Q: What does r2SCAN + SOC give for C15H13BrO5S (space group P-1)?
A: The r2SCAN band gap with spin-orbit coupling is 2.58 eV.

Q: What does r²SCAN give for Cr2MoB4 (space group Immm)?
A: The electric field gradient V_zz at Mo is 6.14 ×10²¹ V/m², the quadrupole asymmetry parameter for molybdenum is 0.35, the magnitude of the Mo quadrupole coupling constant is 3.27 MHz, the highest Mo NQR frequency is 0.958 MHz, the electric field gradient V_zz at Cr is 2.03 ×10²¹ V/m² and the quadrupole asymmetry parameter for chromium is 0.10.

Task: estimate the r2SCAN+rVV10 shifted to the HSE06 gap result for (C6H8N2)(C6I2F4) (space group P-1).
Answer: refractive index n for 589 nm light polarised at 36° to the c axis 1.66, refractive index for 589 nm light polarised at an angle of 29° to the b-axis 1.82 and RI at 589 nm (vibration direction 47° from a) 2.10

Task: estimate the r²SCAN result for Ga3Pt4Mg2 (space group Cmce).
Answer: ε_2 at 0.5 eV excluding the intraband (Drude) term 114, ε_2 at 0.75 eV excluding the intraband (Drude) term 72, ε_2 at 1 eV excluding the intraband (Drude) term 55, ε_2 at 1.25 eV excluding the intraband (Drude) term 36, ε_2 at 1.5 eV excluding the intraband (Drude) term 25 and ε_2 at 2 eV excluding the intraband (Drude) term 14

Task: estimate the HSE06 result for SrCs2As2O7 (space group C2/c).
Answer: computed smallest valence-to-conduction band separation at the same k-point 5.80 eV and computed band-gap energy (incl. SOC) 5.80 eV

Task: estimate the r²SCAN result for AuNiAs2 (space group P-3m1).
Answer: reflectivity (450 nm) 58 %, reflectivity (550 nm) 61 %, reflectivity (633 nm) 66 % and reflectivity (650 nm) 67 %

Q: What does r2SCAN+rVV10 give for Eu4Sb2O (space group I4/mmm) (remark: metallic, and in good metals electrons carry most of the heat)?
A: The B/G is 1.59, the P-wave velocity V_P is 3.58 km s⁻¹, the v_t is 2.10 km s⁻¹, the Debye sound velocity v_D is 2.32 km s⁻¹, the Debye temperature is 228 K and the minimum lattice thermal conductivity is 0.47 W m⁻¹ K⁻¹.

Q: What does r²SCAN give for the 119Sn Mössbauer spectrum of SnZnCaO4 (space group Imma)?
A: The Sn isomer shift δ (vs. CaSnO3 or SnO2) is 0.23 mm/s, the Mössbauer quadrupole splitting of tin is 0.92 mm/s, the electric field gradient V_zz at Sn is -9.92 ×10²¹ V/m² and the quadrupole asymmetry parameter for tin is 0.85.